PBEsol run on wolframite-type ScTaO4 [P2/c], -1% uniaxial strain along [100] finished: lowest optical-branch frequency at the BZ center (negative for an imaginary mode) = 113.0 cm^-1, mean clamped-ion dielectric constant = 5.107, zero-frequency electronic refractive index (directional average) = 2.260
MACE-MPA-0 (machine-learned potential) run on Ti3SbGa2N2 [P3m1] (remark: without LO-TO splitting) finished: highest Γ-point phonon frequency = 501 cm^-1
HSE06 run on Ta3NbV2C6 [P3m1] finished: formation energy per atom = -0.64 eV/atom
MACE-MPA-0 (machine-learned potential) run on Ca2Cu2PAs [P-6m2], ε_[1-100] = -0.8%, uniaxial finished: volume per atom = 19.4 Å^3/atom
HSE06 run on Li2GaRhO4 [P2/m] finished: conduction-band effective mass = 1.01 m₀
HSE06 run on KNa2H3F6 [C2/m] finished: theoretical band gap = 8.95 eV
LDA run on Zn7Se4S2Te [Cm], +3.6% shear, axes [001] and [010] finished: theoretical band gap = 0.78 eV
PBEsol+D3 run on Mg3ZnSeTe3 [Cm] finished: theoretical Eg (direct) = 1.519 eV